DFT results

With r2SCAN, we obtain for Sr3O2F (Cmcm) a ΔEf of -2.94 eV per atom.